Relaxed structures from a DFT study of interstitial H in amorphous In-Ga-Mg oxide (In:Ga:Mg = 1:1:1)

They can include metastable forms and reference structures, such as a clean host or a free molecule. Learned potentials proposed many of the starting structures, and made any amorphous part.

A periodic cell (Ga22HIn22Mg22O88, charge -1), relaxed in r2SCAN:
155
Lattice="12.4219 0 0 0 12.4219 0 0 0 12.4219" pbc="T T T"
In 1.749 1.213 0.098
O 8.834 7.351 0.106
O 9.504 2.56 0.175
Mg 9.8 9.211 0.194
O 12.065 1.25 0.266
Mg 10.509 0.087 0.46
O 3.493 6.944 0.515
O 0.953 5.983 0.671
O 11.201 10.651 0.71
Ga 8.275 3.743 0.844
Mg 7.19 8.127 0.789
O 7.932 10.026 0.756
O 1.895 11.553 0.878
O 11.16 7.974 1.128
O 5.3 8.63 1.278
In 5.525 1.049 1.383
O 5.752 11.454 1.401
Mg 1.871 7.79 1.474
O 6.824 2.94 1.73
Mg 5.124 3.985 1.665
O 5.904 5.75 1.788
Mg 9.774 6.775 1.842
O 11.903 3.524 1.934
Ga 4.651 7.065 1.975
O 1.755 1.577 2.232
O 8.875 4.912 2.165
Mg 0.558 5.154 2.336
Ga 7.364 10.957 2.417
O 10.636 0.193 2.476
Mg 4.678 10.138 2.451
O 2.728 9.364 2.585
Ga 2.126 11.166 2.639
In 12.189 1.485 2.679
O 4.483 2.377 2.697
O 2.502 4.575 2.651
O 8.205 7.662 2.712
O 7.284 0.471 2.94
In 11.157 10.546 2.856
O 11.225 5.944 3.049
Ga 2.714 2.825 3.116
In 7.27 5.909 3.344
O 1.331 6.973 3.32
O 9.004 10.672 3.338
O 3.739 11.769 3.346
In 10.421 3.999 3.361
Ga 7.244 2.392 3.497
O 6.282 9.937 3.554
Mg 9.142 0.259 3.681
O 9.066 2.336 3.731
O 4.046 7.019 3.662
O 0.624 11.399 3.656
Ga 12.032 7.302 3.947
O 11.477 8.989 4.12
Ga 2.633 5.663 4.263
Mg 2.707 8.415 4.338
O 6.985 4.127 4.441
In 7.834 8.902 4.44
O 11.669 2.404 4.506
In 4.124 0.859 4.651
O 6.084 1.803 4.94
O 2.64 2.306 4.894
O 4.128 4.638 5.101
O 6.761 6.984 5.075
O 9.927 4.503 5.356
O 1.382 4.564 5.433
O 9.159 0.356 5.711
Ga 5.627 3.577 5.694
O 2.685 6.958 5.678
H 1.293 0.555 5.837
In 9.771 2.422 5.777
O 11.863 7.008 5.796
O 2.963 9.824 5.789
In 4.905 6.561 5.94
In 1.329 11.237 5.863
Mg 0.519 2.465 6.014
O 9.087 9.01 5.971
In 7.031 0.27 6.106
Mg 10.974 8.908 6.164
O 6.755 10.69 6.195
Mg 7.9 4.926 6.252
Mg 4.822 10.575 6.272
Ga 2.858 3.692 6.407
O 4.456 0.06 6.501
Ga 10.742 5.692 6.534
O 11.864 10.649 6.487
O 8.027 2.963 6.863
O 6.039 4.937 6.996
In 1.18 6.239 6.964
O 9.074 6.195 7.013
O 4.53 2.863 7.053
O 11.212 1.883 7.183
In 10.639 12.101 7.191
Mg 8.073 9.846 7.349
O 1.798 2.459 7.575
O 4.468 7.63 7.653
O 2.778 4.986 7.806
O 11.933 5.221 7.852
Mg 3.644 1.311 8.009
In 2.985 9.269 8
O 1.977 11.179 8.012
O 6.876 0.608 8.129
O 10.623 8.288 8.105
O 4.958 10.155 8.277
O 9.225 11.131 8.273
Ga 9.049 7.32 8.415
O 1.656 7.732 8.381
Ga 7.675 2.264 8.507
Ga 5.091 4.122 8.546
O 7.58 8.36 8.528
Ga 5.798 11.685 8.924
Mg 3.357 6.434 9.02
O 11.654 0.202 9.101
Ga 11.04 1.986 9.053
In 5.727 8.03 9.291
Ga 0.762 11.617 9.294
In 1.704 3.688 9.401
O 9.222 2.014 9.495
O 3.702 3.002 9.51
O 6.405 3.111 9.519
O 4.478 0.328 9.636
O 5.109 5.676 9.58
Mg 11.337 5.431 9.741
O 9.427 6.053 9.694
Ga 11.253 8.818 9.699
O 11.887 3.35 9.95
O 0.244 9.964 10.022
O 7.125 10.904 10.003
Ga 9.04 11.046 10.071
O 3.558 8.149 10.206
O 1.963 5.653 10.306
Mg 1.518 7.761 10.379
O 11.966 7.255 10.466
O 9.864 9.506 10.678
O 1.641 12.134 10.83
In 4.98 2.168 10.902
Mg 3.559 11.811 11.157
Mg 8.457 1.538 11.281
Mg 5.883 5.491 11.377
O 6.068 7.569 11.381
Ga 9.071 5.931 11.453
O 4.653 10.28 11.529
O 9.216 12.208 11.46
O 1.499 3.222 11.764
O 7.684 4.764 11.85
O 6.589 1.05 11.872
O 10.851 5.295 11.913
Ga 4.441 8.45 11.883
In 6.576 11.122 11.951
In 0.599 10.455 12.112
In 11.62 3.28 12.218
O 4.591 4.109 12.209
In 2.624 5.011 12.174
O 1.217 8.507 12.22
O 3.873 1.035 12.342
Ga 12.021 6.965 12.315

A periodic cell (Ga22HIn22Mg22O88, charge -1), relaxed in HSE06:
155
Lattice="12.4219 0 0 0 12.4219 0 0 0 12.4219" pbc="T T T"
In 1.744 1.205 0.107
O 8.831 7.356 0.11
O 9.498 2.594 0.157
Mg 9.804 9.209 0.193
O 12.058 1.276 0.266
Mg 10.548 0.056 0.465
O 3.505 6.936 0.511
O 0.962 5.976 0.665
O 7.924 10.037 0.748
O 11.218 10.628 0.733
Ga 8.274 3.762 0.841
Mg 7.2 8.133 0.802
O 1.833 11.567 0.924
O 11.162 7.954 1.097
O 5.315 8.62 1.278
In 5.519 1.062 1.365
O 5.765 11.48 1.408
Mg 1.889 7.778 1.473
Mg 5.145 3.983 1.645
O 6.837 2.941 1.731
O 5.899 5.743 1.81
Mg 9.774 6.789 1.848
O 11.858 3.564 1.91
Ga 4.652 7.064 1.974
O 1.728 1.605 2.233
O 8.868 4.922 2.173
Mg 0.544 5.168 2.332
Ga 7.385 10.98 2.414
O 10.693 0.191 2.489
Mg 4.708 10.142 2.452
In 12.162 1.569 2.634
O 2.779 9.351 2.572
O 4.477 2.389 2.659
O 2.464 4.577 2.675
O 8.202 7.652 2.717
Ga 2.142 11.133 2.658
O 7.318 0.484 2.933
In 11.175 10.543 2.877
Ga 2.719 2.829 3.111
O 11.222 5.95 3.059
O 1.316 7.002 3.322
O 9.025 10.694 3.319
In 10.406 4.029 3.371
In 7.262 5.906 3.352
O 3.743 11.776 3.352
Ga 7.257 2.384 3.494
O 6.317 9.954 3.545
O 4.025 7.005 3.647
Mg 9.173 0.268 3.668
O 9.082 2.348 3.735
O 0.663 11.225 3.714
Ga 12.025 7.309 3.959
O 11.328 8.939 4.097
Ga 2.627 5.671 4.265
Mg 2.731 8.418 4.335
O 6.997 4.119 4.446
In 7.844 8.896 4.417
O 11.688 2.43 4.495
In 4.106 0.847 4.673
O 6.075 1.795 4.936
O 2.654 2.315 4.887
O 6.719 7.012 5.035
O 4.134 4.652 5.106
O 9.941 4.496 5.375
O 1.396 4.579 5.442
O 9.184 0.36 5.7
Ga 5.621 3.584 5.678
O 2.689 6.964 5.677
H 1.301 0.521 5.817
In 9.81 2.415 5.769
O 11.864 7.018 5.804
O 2.975 9.817 5.801
In 4.908 6.558 5.938
In 1.316 11.198 5.886
Mg 0.544 2.428 6.003
O 9.029 9.026 5.987
In 7.082 0.305 6.098
Mg 10.919 8.911 6.155
O 6.72 10.756 6.217
Mg 7.929 4.872 6.272
Mg 4.796 10.624 6.302
Ga 2.856 3.707 6.409
O 4.369 0.083 6.526
Ga 10.744 5.705 6.539
O 11.831 10.64 6.461
O 8.07 2.93 6.87
O 4.533 2.886 7.049
O 6.062 4.928 6.984
In 1.185 6.246 6.965
O 9.067 6.196 7.002
O 11.222 1.854 7.179
In 10.635 12.082 7.2
Mg 8.023 9.869 7.359
O 1.806 2.468 7.574
O 4.481 7.615 7.652
O 2.765 4.988 7.812
O 11.932 5.244 7.853
Mg 3.649 1.342 8.004
In 3.004 9.246 7.991
O 1.931 11.107 8.024
O 6.86 0.625 8.109
O 10.606 8.3 8.109
O 4.945 10.168 8.282
O 9.204 11.145 8.28
Ga 9.034 7.333 8.395
O 1.678 7.721 8.385
Ga 7.69 2.254 8.517
Ga 5.113 4.118 8.537
O 7.563 8.366 8.536
Ga 5.795 11.697 8.909
Ga 11.048 1.971 9.047
Mg 3.356 6.424 9.021
O 11.667 0.191 9.089
In 5.73 7.96 9.292
Ga 0.756 11.59 9.319
In 1.715 3.689 9.398
O 9.231 1.999 9.502
O 3.714 3.012 9.507
O 6.412 3.105 9.512
O 4.476 0.338 9.629
O 5.125 5.674 9.568
Mg 11.326 5.44 9.729
O 9.421 6.08 9.689
Ga 11.238 8.809 9.709
O 11.896 3.341 9.934
O 7.117 10.96 10.022
O 0.211 9.963 10.061
Ga 9.035 11.052 10.082
O 3.576 8.134 10.204
O 1.977 5.637 10.311
Mg 1.531 7.749 10.38
O 11.977 7.253 10.46
O 9.848 9.505 10.679
In 4.981 2.159 10.888
O 1.641 12.11 10.851
Mg 3.562 11.817 11.134
Mg 8.471 1.523 11.299
Mg 5.877 5.49 11.378
Ga 9.068 5.947 11.445
O 6.064 7.561 11.378
O 9.257 12.212 11.465
O 4.627 10.28 11.561
O 1.501 3.212 11.76
O 6.582 1.062 11.871
O 7.681 4.789 11.855
O 10.852 5.294 11.88
Ga 4.443 8.439 11.883
In 6.544 11.1 11.96
In 0.611 10.429 12.136
In 11.61 3.287 12.191
O 4.585 4.115 12.204
In 2.622 4.999 12.171
O 1.241 8.498 12.22
O 3.865 1.034 12.328
Ga 12.026 6.944 12.302

A periodic cell (Ga22HIn22Mg22O88, charge +1), relaxed in r2SCAN:
155
Lattice="12.4219 0 0 0 12.4219 0 0 0 12.4219" pbc="T T T"
In 1.595 1.173 0.066
O 8.82 7.299 0.095
Mg 9.716 9.175 0.071
O 9.514 2.452 0.216
Mg 10.517 0.226 0.414
O 11.036 10.686 0.493
O 3.526 6.936 0.56
O 0.942 6.008 0.685
Mg 7.174 8.1 0.727
O 7.946 9.955 0.745
Ga 8.326 3.669 0.882
O 11.13 8.054 1.134
O 1.294 11.639 1.237
O 5.322 8.61 1.268
In 5.114 0.962 1.352
O 6.008 11.581 1.415
Mg 1.914 7.792 1.476
Mg 5.313 3.967 1.588
O 6.915 2.815 1.776
Mg 9.808 6.728 1.806
O 5.987 5.759 1.851
O 11.967 3.421 1.991
Ga 4.7 7.048 2.017
O 1.782 1.725 2.121
O 8.939 4.87 2.165
Mg 0.55 5.122 2.32
Mg 4.798 10.185 2.358
Ga 7.472 10.97 2.412
O 10.975 0.126 2.511
In 11.119 10.363 2.537
O 4.496 2.497 2.618
O 2.493 4.691 2.641
O 2.823 9.524 2.663
Ga 2.229 11.299 2.743
O 8.301 7.584 2.824
Ga 2.745 2.944 3.043
O 3.957 12.042 2.955
O 11.277 5.978 3.056
In 0.098 1.315 3.201
O 9.137 10.635 3.232
O 1.409 7.075 3.318
In 10.491 3.953 3.353
In 7.387 5.834 3.382
O 7.451 0.298 3.473
Ga 7.298 2.288 3.518
O 6.375 9.91 3.486
Mg 9.429 0.212 3.683
O 9.149 2.289 3.72
O 4.148 7.07 3.729
Ga 12.091 7.39 3.885
O 11.8 9.181 4.028
O 1.264 12.045 4.151
Ga 2.631 5.723 4.253
Mg 2.767 8.458 4.357
In 7.975 9.007 4.374
O 7.036 4.104 4.474
In 4.086 0.911 4.575
O 11.734 2.492 4.71
O 2.649 2.371 4.8
O 6.008 1.808 4.94
O 4.109 4.667 5.09
O 6.795 7.101 5.223
O 9.912 4.506 5.338
O 1.343 4.642 5.43
Ga 5.577 3.562 5.643
O 9.412 0.272 5.687
O 2.691 6.982 5.688
O 11.849 7.127 5.736
In 7.271 0.17 5.761
In 9.818 2.376 5.78
O 9.224 9.125 5.908
O 3.056 9.736 5.876
In 4.823 6.511 6.026
H 7.45 7.007 5.951
Mg 11.134 9.065 6.147
O 6.739 10.67 6.142
In 1.692 11.365 6.086
Mg 7.971 4.688 6.335
Mg 4.813 10.597 6.307
Mg 0.163 3.158 6.417
Ga 2.796 3.659 6.361
Ga 10.666 5.839 6.399
O 3.783 12.366 6.354
O 12.126 10.79 6.539
O 8.074 2.815 6.839
O 8.944 6.265 6.892
O 4.469 2.835 7.008
O 6.065 4.883 6.952
In 1.173 6.284 6.955
In 10.79 12.158 7.25
O 11.148 1.981 7.336
Mg 8.145 9.905 7.304
O 1.694 2.504 7.547
O 11.864 5.121 7.638
O 4.494 7.599 7.728
O 6.832 0.512 7.82
O 2.738 4.987 7.787
Mg 3.533 1.326 7.996
O 10.658 8.2 8.048
In 3.011 9.22 8.06
O 2.066 11.227 8.18
O 4.972 10.161 8.278
O 9.32 11.157 8.252
Ga 7.653 2.075 8.445
Ga 9.039 7.307 8.398
O 1.627 7.731 8.399
O 7.587 8.371 8.396
Ga 5.096 4.035 8.504
Ga 5.857 11.707 8.843
Mg 3.406 6.388 9.055
O 11.706 0.227 9.17
Ga 11 1.987 9.205
In 5.769 8.188 9.292
O 6.39 2.97 9.427
Ga 0.744 11.569 9.392
O 4.514 0.332 9.53
O 9.155 1.893 9.532
O 3.656 2.934 9.469
In 1.708 3.706 9.463
Mg 11.327 5.417 9.631
O 5.113 5.555 9.551
O 9.41 6.016 9.659
Ga 11.236 8.767 9.661
O 11.853 3.45 9.939
O 7.131 10.893 9.928
O 0.205 9.904 10.018
Ga 9.052 11.062 10.039
O 3.566 8.205 10.217
O 2.013 5.678 10.34
Mg 1.517 7.741 10.4
O 11.946 7.213 10.468
O 9.787 9.446 10.565
In 4.933 2.168 10.881
Mg 3.618 11.758 10.978
O 1.67 11.923 10.964
Mg 8.35 1.558 11.314
Mg 5.918 5.448 11.303
O 6.075 7.558 11.327
Ga 9.071 5.869 11.444
O 9.006 12.156 11.524
O 4.736 10.329 11.628
O 1.518 3.253 11.754
O 6.461 1.091 11.882
O 7.702 4.678 11.866
Ga 4.479 8.473 11.891
In 6.73 11.227 11.926
O 10.818 5.31 12.016
O 11.979 1.256 12.133
In 0.547 10.427 12.138
O 3.702 0.941 12.233
O 4.629 4.089 12.189
In 2.645 5.016 12.221
O 1.212 8.507 12.245
In 11.638 3.303 12.262
Ga 12.009 6.979 12.332

A periodic cell (Ga22HIn22Mg22O88, charge +1), relaxed in HSE06:
155
Lattice="12.4219 0 0 0 12.4219 0 0 0 12.4219" pbc="T T T"
In 1.602 1.179 0.084
Mg 9.74 9.16 0.101
O 9.502 2.491 0.168
O 8.767 7.296 0.151
Mg 10.583 0.135 0.406
Mg 7.068 8.172 0.489
O 0.938 6.032 0.629
O 3.552 6.811 0.576
O 11.121 10.615 0.559
O 7.921 9.965 0.701
Ga 8.324 3.689 0.863
O 11.176 7.963 1.018
O 5.251 8.61 1.224
O 1.311 11.675 1.288
In 5.08 0.956 1.381
Mg 1.906 7.705 1.411
O 5.994 11.585 1.43
Mg 5.366 3.983 1.553
O 6.941 2.816 1.769
Mg 9.815 6.743 1.848
O 11.93 3.445 1.935
O 6.017 5.772 1.899
Ga 4.71 7.038 2.019
O 1.764 1.769 2.129
O 8.954 4.871 2.148
Mg 0.541 5.107 2.266
Mg 4.81 10.171 2.383
Ga 7.476 10.954 2.39
O 10.992 0.142 2.535
O 4.503 2.549 2.568
In 11.141 10.426 2.61
O 2.447 4.698 2.658
O 2.878 9.594 2.749
Ga 2.263 11.335 2.783
Ga 2.769 2.963 3.04
O 11.314 5.966 3.042
O 3.98 12.11 2.991
O 8.515 7.521 3.066
In 0.125 1.306 3.234
O 9.14 10.66 3.208
In 10.495 3.955 3.337
O 1.412 7.109 3.293
In 7.428 5.843 3.4
O 6.423 9.851 3.442
O 7.445 0.306 3.481
Ga 7.297 2.301 3.515
Mg 9.415 0.239 3.676
O 9.148 2.299 3.723
O 4.133 7.074 3.725
Ga 12.102 7.38 3.887
O 11.777 9.163 4.02
Ga 2.605 5.74 4.245
O 1.284 12.067 4.191
Mg 2.773 8.47 4.361
In 8.007 9.022 4.409
O 7.036 4.107 4.47
In 4.072 0.921 4.641
O 11.736 2.508 4.689
O 2.665 2.392 4.793
O 5.992 1.819 4.935
O 4.094 4.684 5.092
O 6.757 7.106 5.228
O 9.912 4.508 5.323
O 1.332 4.648 5.444
Ga 5.565 3.581 5.625
In 7.266 0.173 5.74
O 9.399 0.284 5.686
O 2.66 6.988 5.679
O 11.834 7.129 5.732
In 9.819 2.384 5.772
O 3.047 9.739 5.904
In 4.807 6.518 5.998
H 7.401 7.006 5.956
O 9.216 9.2 5.957
O 6.703 10.691 6.124
In 1.674 11.343 6.121
Mg 11.12 9.061 6.17
Mg 7.966 4.688 6.339
Mg 4.786 10.613 6.348
Mg 0.166 3.152 6.405
Ga 2.788 3.68 6.362
Ga 10.655 5.837 6.383
O 3.741 12.373 6.398
O 12.1 10.797 6.506
O 8.101 2.827 6.852
O 6.062 4.879 6.937
O 8.941 6.27 6.896
O 4.459 2.85 6.997
In 1.159 6.285 6.962
In 10.768 12.139 7.245
O 11.148 1.967 7.311
Mg 8.101 9.948 7.329
O 1.692 2.519 7.55
O 11.841 5.133 7.634
O 4.491 7.598 7.694
O 6.83 0.508 7.801
O 2.71 4.991 7.786
Mg 3.536 1.362 8.009
O 10.668 8.205 8.081
In 3.001 9.192 8.063
O 2.013 11.147 8.208
O 4.975 10.165 8.295
O 9.318 11.157 8.281
Ga 7.662 2.061 8.439
Ga 9.03 7.342 8.381
O 1.612 7.718 8.41
O 7.572 8.396 8.412
Ga 5.114 4.023 8.491
Ga 5.853 11.72 8.846
Mg 3.41 6.375 9.031
O 11.723 0.223 9.135
Ga 11 1.972 9.177
In 5.739 8.19 9.271
O 6.389 2.949 9.41
Ga 0.725 11.542 9.44
O 4.509 0.341 9.527
O 9.159 1.869 9.524
O 3.662 2.932 9.472
In 1.719 3.706 9.453
O 5.114 5.544 9.52
Mg 11.282 5.393 9.595
O 9.395 6.079 9.677
Ga 11.235 8.745 9.708
O 11.846 3.432 9.926
O 7.138 10.951 9.949
O 3.597 8.184 10.142
O 0.165 9.904 10.113
Ga 9.058 11.04 10.069
O 2.048 5.655 10.342
Mg 1.556 7.721 10.431
O 11.995 7.193 10.491
O 9.768 9.411 10.593
In 4.949 2.162 10.879
Mg 3.606 11.774 10.97
O 1.668 11.935 10.985
Mg 8.379 1.51 11.318
Mg 5.867 5.462 11.283
O 6 7.573 11.295
Ga 8.993 5.896 11.44
O 9.084 12.139 11.542
O 4.719 10.338 11.596
O 1.508 3.242 11.747
O 6.47 1.07 11.871
O 7.648 4.708 11.87
O 10.743 5.234 11.943
Ga 4.331 8.5 11.877
In 6.669 11.249 11.925
O 11.992 1.22 12.142
O 3.71 0.949 12.237
In 11.595 3.235 12.239
O 4.645 4.067 12.168
In 2.663 4.971 12.202
O 1.74 8.7 12.201
In 0.653 10.398 12.203
Ga 11.865 6.741 12.285

A periodic cell (Ga22HIn22Mg22O88, charge +1), relaxed in r2SCAN:
155
Lattice="12.4219 0 0 0 12.4219 0 0 0 12.4219" pbc="T T T"
O 8.847 7.292 0.101
Mg 9.706 9.19 0.093
O 9.521 2.418 0.171
Mg 10.46 0.347 0.322
O 10.954 10.78 0.311
O 3.538 6.966 0.515
O 0.976 6.037 0.707
O 7.961 9.929 0.748
Mg 7.211 8.074 0.785
Ga 8.337 3.618 0.897
O 11.157 8.121 1.145
In 5.14 0.907 1.344
O 5.356 8.6 1.285
Mg 1.95 7.832 1.491
O 6.103 11.565 1.475
Mg 5.321 3.915 1.568
O 0.894 11.274 1.579
O 5.986 5.723 1.733
O 6.923 2.759 1.769
Mg 9.818 6.754 1.814
O 12.016 3.454 1.994
Ga 4.718 7.02 1.966
O 1.796 1.619 2.057
O 8.951 4.856 2.143
Mg 0.577 5.165 2.348
In 11.266 10.606 2.349
O 10.956 0.316 2.416
Mg 4.872 10.178 2.389
Ga 7.596 10.879 2.46
O 4.49 2.448 2.583
O 2.508 4.66 2.61
O 2.907 9.491 2.696
O 8.259 7.566 2.759
Ga 2.21 11.22 2.825
O 3.928 12.009 2.94
Ga 2.739 2.9 2.971
O 11.287 6.046 3.066
In 0.112 1.374 3.199
O 9.312 10.7 3.157
In 10.502 3.967 3.331
In 7.335 5.782 3.322
O 1.42 7.084 3.338
O 7.485 0.269 3.526
Ga 7.285 2.259 3.535
O 6.454 9.879 3.543
Mg 9.466 0.252 3.667
O 9.143 2.314 3.713
O 4.127 7.003 3.654
O 12.059 9.323 3.847
Ga 12.132 7.413 3.926
Ga 2.71 5.689 4.235
O 1.277 12.068 4.215
O 6.978 4.028 4.416
Mg 2.837 8.422 4.367
In 7.825 8.691 4.506
In 4.05 0.898 4.566
O 2.6 2.357 4.738
O 11.713 2.53 4.695
H 12.111 9.869 4.672
O 5.974 1.743 4.952
O 4.12 4.618 5.095
O 6.83 6.83 5.119
O 9.91 4.585 5.268
O 1.358 4.668 5.397
In 7.278 0.091 5.717
O 9.416 0.326 5.691
Ga 5.604 3.51 5.668
O 2.778 6.958 5.685
O 11.824 7.237 5.749
In 9.748 2.466 5.782
O 9.204 9.151 5.877
O 3.033 9.727 5.897
In 4.935 6.502 6.013
In 1.699 11.378 6.129
Mg 7.861 4.956 6.224
O 6.685 10.643 6.233
Ga 2.812 3.654 6.328
O 12.06 10.698 6.342
Mg 0.166 3.172 6.38
Ga 10.7 5.832 6.39
Mg 4.771 10.607 6.352
O 3.741 12.366 6.364
Mg 10.991 8.975 6.489
O 8.024 2.994 6.81
In 1.235 6.288 6.927
O 4.455 2.8 7.008
O 6.014 4.855 6.988
O 9.055 6.221 7.008
In 10.803 12.163 7.183
O 11.129 2.017 7.289
Mg 8.131 9.876 7.316
O 1.688 2.508 7.505
O 11.935 5.128 7.594
O 4.522 7.595 7.732
O 6.886 0.529 7.788
O 2.745 4.973 7.788
Mg 3.51 1.333 7.997
In 3.011 9.198 8.079
O 10.64 8.117 8.185
O 9.411 11.07 8.229
O 2.001 11.217 8.209
O 4.93 10.188 8.321
Ga 7.65 2.147 8.372
O 1.605 7.735 8.392
O 7.598 8.364 8.437
Ga 5.079 4.018 8.512
Ga 8.995 7.242 8.491
Ga 5.879 11.742 8.816
O 11.734 0.268 9.091
Mg 3.443 6.383 9.051
Ga 10.99 2.035 9.151
In 5.767 8.252 9.305
O 6.374 2.937 9.429
In 1.701 3.742 9.414
O 4.511 0.332 9.515
O 9.152 1.938 9.472
O 3.613 2.901 9.472
Ga 0.72 11.593 9.453
O 5.092 5.505 9.595
Mg 11.346 5.452 9.572
O 9.427 5.963 9.73
Ga 11.198 8.757 9.768
O 11.855 3.487 9.91
O 7.117 10.882 9.904
O 0.16 9.923 10.022
Ga 9.036 11.05 10.011
O 3.569 8.23 10.209
O 2.02 5.697 10.325
Mg 1.529 7.722 10.404
O 11.953 7.206 10.515
O 9.71 9.423 10.581
In 4.914 2.166 10.88
Mg 3.638 11.736 10.963
O 1.663 11.898 11.053
Mg 8.291 1.611 11.234
Mg 5.93 5.444 11.333
O 6.08 7.56 11.321
O 8.943 12.202 11.448
Ga 9.089 5.827 11.505
O 1.508 3.313 11.735
O 4.757 10.339 11.667
O 6.43 1.079 11.88
O 7.714 4.626 11.875
Ga 4.502 8.48 11.899
In 6.772 11.225 11.944
O 12.008 1.294 12.07
O 10.831 5.323 12.129
In 0.499 10.399 12.139
O 3.688 0.908 12.235
O 4.611 4.057 12.181
In 2.663 5.05 12.207
O 1.245 8.514 12.237
In 11.647 3.342 12.258
In 1.615 1.286 12.394
Ga 12.025 6.991 12.377

A periodic cell (Ga22HIn22Mg22O88, charge +1), relaxed in HSE06:
155
Lattice="12.4219 0 0 0 12.4219 0 0 0 12.4219" pbc="T T T"
O 8.84 7.291 0.109
Mg 9.708 9.195 0.097
O 9.523 2.436 0.155
Mg 10.479 0.334 0.317
O 10.974 10.773 0.326
O 3.54 6.959 0.513
O 0.978 6.034 0.692
O 7.953 9.935 0.747
Mg 7.214 8.081 0.791
Ga 8.35 3.633 0.893
O 11.154 8.097 1.115
In 5.1 0.886 1.342
O 5.358 8.586 1.286
Mg 5.356 3.904 1.519
Mg 1.945 7.81 1.48
O 6.111 11.579 1.489
O 0.897 11.236 1.605
O 6.954 2.774 1.776
O 5.976 5.711 1.758
Mg 9.812 6.766 1.824
O 11.988 3.471 1.977
Ga 4.712 7.01 1.965
O 1.785 1.637 2.05
O 8.961 4.861 2.15
Mg 0.561 5.164 2.327
O 10.973 0.328 2.422
Mg 4.887 10.17 2.393
In 11.274 10.63 2.357
O 4.49 2.467 2.52
Ga 7.606 10.885 2.466
O 2.469 4.656 2.637
O 2.935 9.501 2.72
O 8.254 7.552 2.777
Ga 2.219 11.213 2.842
O 3.927 12.03 2.943
Ga 2.756 2.902 2.961
O 11.288 6.051 3.066
O 9.325 10.736 3.131
In 0.124 1.373 3.199
In 10.506 3.972 3.337
In 7.33 5.768 3.324
O 1.413 7.1 3.336
O 7.497 0.284 3.549
Ga 7.295 2.26 3.536
O 6.472 9.881 3.541
O 4.106 6.994 3.644
Mg 9.475 0.266 3.67
O 9.154 2.324 3.727
O 12.018 9.321 3.848
Ga 12.132 7.413 3.931
Ga 2.696 5.69 4.236
O 1.302 12.067 4.234
O 6.994 4.025 4.43
Mg 2.848 8.415 4.37
In 7.798 8.665 4.511
In 4.038 0.883 4.59
O 2.631 2.364 4.726
O 11.731 2.52 4.684
H 12.088 9.861 4.668
O 5.954 1.747 4.939
O 4.117 4.627 5.101
O 6.791 6.835 5.096
O 9.952 4.566 5.285
O 1.359 4.662 5.425
In 7.281 0.103 5.721
O 9.416 0.329 5.699
Ga 5.594 3.513 5.653
O 2.768 6.952 5.684
O 11.814 7.241 5.748
In 9.767 2.459 5.782
O 9.167 9.157 5.869
O 3.038 9.722 5.909
In 4.926 6.489 6.012
In 1.688 11.346 6.139
Mg 7.872 4.922 6.24
O 6.666 10.673 6.241
Ga 2.815 3.664 6.335
O 12.041 10.697 6.331
Mg 0.184 3.146 6.366
Ga 10.708 5.832 6.402
Mg 4.76 10.619 6.376
O 3.72 12.364 6.378
Mg 10.959 8.976 6.471
O 8.057 2.982 6.824
In 1.24 6.286 6.941
O 4.455 2.811 7.006
O 6.02 4.846 6.977
O 9.05 6.223 6.989
In 10.791 12.147 7.186
O 11.141 2.005 7.28
Mg 8.111 9.886 7.315
O 1.698 2.517 7.511
O 11.936 5.168 7.623
O 4.524 7.589 7.718
O 6.875 0.537 7.788
O 2.748 4.975 7.794
Mg 3.52 1.349 7.996
In 3.023 9.189 8.084
O 10.618 8.151 8.18
O 9.389 11.082 8.235
O 1.977 11.173 8.208
O 4.932 10.182 8.333
Ga 7.658 2.14 8.379
O 1.628 7.73 8.395
O 7.589 8.37 8.441
Ga 5.089 4.019 8.508
Ga 8.991 7.25 8.47
Ga 5.875 11.743 8.818
Mg 3.441 6.383 9.047
O 11.745 0.262 9.07
Ga 10.995 2.027 9.138
In 5.763 8.202 9.293
O 6.375 2.935 9.424
In 1.71 3.745 9.408
O 4.501 0.329 9.513
O 9.158 1.927 9.476
O 3.624 2.91 9.473
Ga 0.717 11.58 9.462
Mg 11.336 5.443 9.597
O 5.109 5.522 9.571
O 9.42 5.987 9.724
Ga 11.191 8.757 9.77
O 11.866 3.471 9.898
O 7.112 10.921 9.929
O 0.14 9.929 10.044
Ga 9.027 11.05 10.02
O 3.584 8.229 10.205
O 2.031 5.69 10.321
Mg 1.538 7.714 10.405
O 11.96 7.21 10.505
O 9.711 9.43 10.588
In 4.92 2.158 10.868
Mg 3.632 11.736 10.965
O 1.656 11.894 11.061
Mg 8.299 1.593 11.244
Mg 5.928 5.448 11.314
O 6.074 7.56 11.311
Ga 9.082 5.842 11.496
O 8.96 12.198 11.46
O 1.513 3.318 11.725
O 4.744 10.347 11.697
O 6.419 1.079 11.884
O 7.711 4.647 11.883
Ga 4.506 8.482 11.896
In 6.757 11.224 11.958
O 12.018 1.3 12.082
O 10.837 5.311 12.065
O 3.678 0.915 12.221
O 4.611 4.071 12.155
In 2.666 5.051 12.192
O 1.265 8.518 12.233
In 0.51 10.389 12.152
In 11.635 3.334 12.252
In 1.617 1.307 12.386
Ga 12.017 6.971 12.359
